DFT results

Q: What does r2SCAN+U give for CsCo(SeO4)2 (space group P-1, triclinic)?
A: The magnitude of the Co quadrupole coupling constant is 218 MHz, the highest ν_NQR(Co) is 46.6 MHz, the V_zz at the Se nucleus is -6.00 ×10²¹ V/m² and the EFG asymmetry (Se) is 0.26.

Q: What does DFT-HSE06 give for Rb2NaFeOF5 (space group I4mm, tetragonal)?
A: The calculated bandgap energy is 3.58 eV.

Task: estimate the DFT-r2SCAN result for Ba2Sr (space group I4/mmm, tetragonal).
Answer: volumetric mass density 3.13 g/cm³

Q: What does r2SCAN+rVV10 give for Ca3BiP (space group R-3c, rhombohedral)?
A: The conduction-band effective mass parallel to the ab plane is 0.19 mₑ and the electron mass parallel to the c-axis is 0.15 mₑ.

Task: estimate the DFT-r2SCAN result for CuNbO3 (space group R-3, rhombohedral) (remark: elastically unstable).
Answer: elastic stiffness C11 238 GPa, elastic stiffness C12 145 GPa, elastic stiffness C13 64.7 GPa, elastic stiffness C33 135 GPa, elastic stiffness C44 -5.6 GPa and elastic stiffness C14 10.5 GPa

Task: estimate the DFT-r2SCAN result for GdPdSbO6 (space group P312, trigonal).
Answer: VB effective density of states at room temperature 6.3e+20 per cm³, energy separation to the next valence band of the same spin 0.06 eV and separation of the valence-band edges of the two spin channels 0.02 eV

Task: estimate the DFT-r2SCAN result for LaMnGe3 (space group I4mm, tetragonal).
Answer: lanthanum 5d density of states at the Fermi energy per eV per lanthanum atom 0.32, lanthanum 4f density of states at the Fermi energy per eV per lanthanum atom 0.099, manganese 3d density of states at the Fermi energy per eV per manganese atom 0.79, germanium 4s density of states at the Fermi energy per eV per germanium atom 0.045 and germanium 4p density of states at the Fermi energy per eV per germanium atom 0.27

Task: estimate the DFT-r2SCAN result for Sr2PdIn8 (space group P4/mmm, tetragonal).
Answer: Re(ε) at 633 nm -21 and imaginary relative permittivity (2nk) at 633 nm 20

Q: What does DFT-r2SCAN give for PdSe2 (space group Pbcn)?
A: The average Bader volume of Pd is 17.5 Å3 and the average Bader volume of Se is 22.4 Å3.

Task: estimate the DFT-HSE06 result for RbCeHgSe3 (space group Cmcm, orthorhombic).
Answer: calculated bandgap energy 2.29 eV

Q: What does DFT-r2SCAN give for Ti2Pd9Al (space group P4/mmm, tetragonal)?
A: The average partial charge on titanium by Bader partitioning is 1.59 e, the average partial charge on palladium by Bader partitioning is -0.54 e and the average partial charge on aluminum by Bader partitioning is 1.65 e.

Q: What does DFT-r2SCAN give for WNi9Sn2 (space group P4/mmm, tetragonal)?
A: The L* is 81, the a* value is 2, the CIELAB b* is 0.00 and the C* value in CIELAB color space is 2.

Task: estimate the r2SCAN+rVV10 result for ZrIBr2 (space group Ama2, orthorhombic).
Answer: number of 4d electrons per zirconium atom in filled states 2.8, number of 5p electrons per iodine atom in filled states 5.2, normalized first moment of the occupied I 5p projected density of states about the VBM -3.99 eV, number of 4p electrons per bromine atom in filled states 5.3 and normalized first moment of the occupied Br 4p projected density of states about the VBM -4.82 eV

Q: What does DFT-r2SCAN give for Sc3Mg2Zr2 (space group Cmmm)?
A: The formation energy is 0.01 eV per atom.

Q: What does DFT-r2SCAN give for Y3NbO7 (space group P-1)?
A: The elastic stiffness C44 is 81.4 GPa, the elastic stiffness C55 is 92.4 GPa, the elastic stiffness C66 is 90.8 GPa, the elastic stiffness C14 is 5.3 GPa, the elastic stiffness C15 is -4.3 GPa and the elastic stiffness C16 is 1.8 GPa.

Task: estimate the r2SCAN+rVV10 result for CuGaCOCl4 (space group P-1, triclinic).
Answer: elastic stiffness C24 0.6 GPa, elastic stiffness C25 -0.5 GPa, elastic stiffness C26 2.0 GPa, elastic stiffness C34 -0.3 GPa, elastic stiffness C35 0.6 GPa and elastic stiffness C36 0.7 GPa